DFT results

crystal	symmetry	case	functional	calculated bandgap [eV]
KLiO(001)	#64	12.8 Å film	DFT (LDA)	1.88